Calculated properties

Calculations on the palladium tantalum niobium selenide PdTaNbSe6 (space group Cm, #8) with PBE (remark: doubtful: it includes the strain energy of another functional's geometry) yield a formation energy per atom of -0.67 eV per atom.

Calculations on In7N2P5 (space group Cm, #8) with PBE yield a formation energy per atom of -0.06 eV per atom.